Calculated properties

With ωB97M-V//r²SCAN+rVV10, we obtain for SiH<sub>2</sub>I<sub>2</sub> on the bare (111) surface of bixbyite Y<sub>2</sub>O<sub>3</sub> (coverage 0.52 × 10¹⁴ cm⁻², molecular state) (remark: not checked against measurements; at best metastable, as a reacted form is lower in r2SCAN+rVV10) an adsorption energy (negative if bound) of -0.73 eV.